First-principles data

Q: What does rev-vdW-DF2 give for the reaction Mo((CH3)3CN)2(N(CH3)2)2* → Mo(CH3C(CH2)(CH3)N)((CH3)3CN)(N(CH3)2)2* + H* on Si-terminated Mo3Si(110) (remark: this method puts whole depositions too far uphill)?
A: The reaction energy for separately adsorbed reactants and products is 0.00 eV.

Task: estimate the RPBE//r²SCAN+rVV10 result for the reaction O-H* + InCp → O-In* + CpH (first ligand exchange) on hydroxylated monoclinic HfO₂ (1̄11) with terminal and bridging OH densities of 2.3 and 2.3 nm⁻² respectively (1.31 nm² cell) (remark: not checked against measurements; other bonds change too).
Answer: overall reaction energy ΔE (isolated reactants → isolated products) 0.30 eV, ΔE_rxn from separated reactants to products still adsorbed on the surface 0.44 eV and desorption energy of the gas-phase product -0.15 eV

Task: estimate the RPBE//rev-vdW-DF2 result for the dissociation of adsorbed CH₃CH(CH₃)NCHCH into adsorbed CH₃CH(CH₃)N and C₂H₂ on the Al-terminated Ni₂Al₃(101̄1) surface (remark: not checked against measurements).
Answer: reaction energy for separately adsorbed reactants and products -0.19 eV

Task: estimate the optB88-vdW//rev-vdW-DF2 result for the reaction cyclo[C(CH3)CCCHCH(O)]* + O* → cyclo[C(CH2)CCCHCH(O)]* + OH* on Ir(100) (remark: not checked against measurements).
Answer: reaction energy for separately adsorbed reactants and products -0.02 eV

Task: estimate the r²SCAN+rVV10 result for the etch step (*N)3Si(NH2) + HCl(g) → (*N)3SiCl + NH3(g) (HCl replacing NH2) on amorphous Si3N4 with 4.3 NH2 and 4.3 NH per nm² (at the Si that starts bonded to N at 1.72, N at 1.75, N at 1.77 and N at 1.77 Å, whose 1.72 Å bond breaks, 1.16 nm² cell) (remark: not checked against measurements; its edge-sharing tetrahedra may be unusually reactive; one patch of a glass that a learned potential made; one site of one small amorphous model; the surface is metastable, as it has a lower form).
Answer: overall reaction energy (isolated reactants to isolated products) -0.59 eV, E(adsorbed products) − E(separated reactants) -1.01 eV and desorption energy of the gas-phase product 0.42 eV

Q: What does r²SCAN+rVV10 give for the reaction Ga-O + CH3OH → Ga-OCH3 + H-O of one molecule with one Ga-O bond in glassy InGaZnO₄ (lowest found in a search over such bonds) (remark: this method missed its lab check on reaction energies; a learned potential made the glass; the search is unsure in glasses with a metal)?
A: The energy of the product minus that of the free molecule plus the empty glass is -0.08 eV.

Q: What does optB88-vdW//rev-vdW-DF2 give for the reaction CoCp2* + H* → Co(Cp)* + CpH* on Co(0001) (remark: this method puts whole depositions too far uphill)?
A: The reaction energy for separately adsorbed reactants and products is -0.91 eV.

Q: What does rev-vdW-DF2//r²SCAN+rVV10 give for the reaction GeH3* → GeH2* + H* (decomposition of an adsorbed fragment; the group's H moves to a surface Si atom that is two bonds from its site, and its Ge atom bonds to a surface Si atom that is bonded to its site) at two neighbouring rebonded atoms at a step's foot (Si-GeH3 and Si-H) on otherwise clean Si(001)-(2×1) with rebonded SB step edges (4.73 nm² cell) (remark: not checked against measurements; a bare dimer is flat rather than buckled in some state; its electronic state is in doubt; the steps were kept buckled, though a level form with spins is lower in some methods)?
A: The energy change of the reaction is -0.64 eV.

Task: estimate the r²SCAN+rVV10//rev-vdW-DF2 result for loss of N(CH₃)₂ from surface-bound AlH(N(CH₃)₂), giving AlH* + N(CH₃)₂*, on Al/Ru-terminated RuAl(110) (remark: this method puts whole depositions too far uphill; the slab's lower magnetic state isn't used).
Answer: reaction energy for separately adsorbed reactants and products 0.77 eV

Q: What does HSE06-D3(BJ)//r²SCAN+rVV10 give for the etch step *InCl + HCl(g) → *InCl-Cl + H (on 1 As) (HCl splitting its H-Cl bond; once the site has reacted with 1 HCl) on bare (110) surface of In₀.₅Ga₀.₅As (1.46 nm² cell) (remark: not checked against measurements; other bonds change too; the alloy is an ordered stand-in; the product isn't quite the equation's)?
A: The energy of the product state with respect to the non-interacting reactants is -1.08 eV.

Q: What does ωB97M-V//r²SCAN+rVV10 give for the reaction O-Mn(C5H5)* + N2H4 → O-Mn(NHNH2)* + CpH (co-reactant's ligand exchange; following O-H* + MnCp2 → O-Mn(C5H5)* + CpH; the grafted Mn is bonded to one O and one OH of the surface) on α-cristobalite SiO₂(101) with single silanols (one OH per surface Si) at 4.9 per nm² (1.63 nm² cell) (remark: not checked against measurements; other bonds change too; the reference surface isn't in its lowest form)?
A: The reaction energy ΔE, separated reactants → separated products is 0.44 eV, the reaction energy to the adsorbed product state, referenced to the separated reactants, before desorption is -0.47 eV and the desorption energy of the gaseous product is 0.91 eV.

Task: estimate the r²SCAN+rVV10//rev-vdW-DF2 result for CH₃CH₂I* → CH₃CHI* + H* on Ru(0001) precovered with 5.9 Cl/nm² (1.02 nm² cell) (remark: not checked against measurements).
Answer: reaction energy for separately adsorbed reactants and products 0.27 eV

Task: estimate the r²SCAN on r²SCAN+rVV10 geometries result for the reaction Hf-N + HCl → Hf-Cl + H-N of one molecule with one Hf-N bond in glassy Hf₂Si₂O₅N₂ (at one 2.12 Å bond picked for a low transition state, with the attacked Hf bonded to 3 O and 2 N, and the leaving N to 1 Si and 2 Hf at angles of 99° and 135° to the bond) (remark: the same calculation in r2SCAN+rVV10 missed its lab check on reaction energies; a learned potential made the glass; the search is unsure in glasses with a metal; the attacked bond doesn't fully break).
Answer: energy of the product minus that of the free molecule plus the empty glass 0.30 eV

Q: What does rev-vdW-DF2 on r²SCAN+rVV10 geometries give for the reaction W-O + H2O → W-OH + H-O of one molecule with one W-O bond in glassy WO₃ (at one 1.76 Å bond picked for a low transition state, with the attacked W bonded to 5 O, and the leaving O to 2 W at an angle of 126° to the bond) (remark: the same calculation in r2SCAN+rVV10 missed its lab check on reaction energies; a learned potential made the glass; other bonds change too; its cells are open ones, with large voids; the search is unsure in glasses with a metal)?
A: The energy of the product minus that of the free molecule plus the empty glass is -1.04 eV.

Q: What does rev-vdW-DF2 give for the reaction AlCpI* → AlI* + (Cp)* on Al/Cu-terminated η2-CuAl(001) (axes b < c < a) (remark: this method puts whole depositions too far uphill; an adsorbate has partly split)?
A: The reaction energy for separately adsorbed reactants and products is -0.32 eV.

Q: What does RPBE//r²SCAN+rVV10 give for the etch step *YF3 + *O + HF(g) + H2O(g) → *YF3-F + *O-H + H2O(g) (HF splitting its H-F bond over YF3 and O, with H2O as the proton's relay) on fluorinated (111) surface of bixbyite Y₂O₃ (9.3 F per nm²) (1.94 nm² cell) (remark: not checked against measurements; an adsorbed atom ends beneath the surface; the surface has many forms, and lower ones may exist)?
A: The energy of the separated products relative to the separated reactants for the best site found is -0.17 eV.